Calculated properties

1. Ge₃SSe₂ [#164]: MACE-MPA-0 (machine-learned potential) GH 32.81 GPa, modulus of elasticity (Hill average) 84.07 GPa, c11 106.0 GPa, c12 34.75 GPa, c13 51.64 GPa, c33 88.27 GPa
2. HfN₃TiZr [#156], +1.6% uniaxial deformation along [11-20]: PBEsol lattice constant a 3.142 Å, unit-cell parameter c 7.599 Å, theoretical density 9.108 g/cm³, average nearest-neighbor distance 2.185 Å, shortest N–neighbor distance in the first coordination shell 2.134 Å, distance from N to its farthest first-shell neighbor 2.294 Å
3. Bi2Cd [I4/mmm]: r²SCAN+rVV10 D(E) averaged from about 0.2 eV below to about 0.2 eV above EF 0.530 states/eV per atom
4. AuGeLu [#186]: AM05 (remark: doubtful) D(E) averaged from about 0.2 eV below to about 0.2 eV above EF 0.143 states/eV per atom
5. alpha-Ti [#194]: r²SCAN+D3(BJ)-ATM D(E) averaged from about 0.2 eV below to about 0.2 eV above EF 0.889 states/eV per atom, Fermi velocity averaged over the Fermi surface 3.187 10⁵ m/s, ΔE vs. BCC -135.0 meV atom⁻¹
6. GeO₆Si₂ [#21], (010) biaxial strain, ε = -2%: r2SCAN lattice constant a 5.017 Å, b 9.244 Å, unit-cell parameter c 5.545 Å, theoretical density 2.903 g/cm³, average nearest-neighbor distance 1.615 Å, shortest Si–neighbor distance in the first coordination shell 1.596 Å
7. Al₅N₆Sc [#146], (11-20) biaxial strain, ε = +3%: GLLB-SC mh* (harmonic average over directions) 2.316 mₑ
8. wurtzite SiGe [P63mc]: LDA (VWN) (remark: doubtful: it includes the strain energy of another functional's geometry) ΔE relative to Imm2 10.62 meV atom⁻¹
9. N₇Ti₃Zr₄ [#12], (001) biaxial strain, ε = -1%: MACE-MPA-0 (machine-learned potential) ΔE vs. the undeformed cell 3.027 meV atom⁻¹, average of the two in-plane principal stresses (tension taken as positive) -4.385 GPa
10. BaO₆Ru₂Sr [#38], (100) biaxial strain, ε = +0.75%: PBE distance from O to its farthest first-shell neighbor 2.083 Å, εzz (z normal to the (100) plane) -0.427 %
11. MoPdSe₆Ti, 2D form, both in-plane lattice constants changed by -2.4%: SevenNet-l3i5 (machine-learned potential) ΔE vs. the undeformed cell 7.365 meV atom⁻¹, mean in-plane stress (σxx + σyy)/2 (negative in compression) -1.498 N/m
12. O₅RuW [#38], +3.38% shear, axes [010] and [001]: MACE-MPA-0 (machine-learned potential) ΔE vs. the undeformed cell 0.941 meV atom⁻¹, τ 0.610 GPa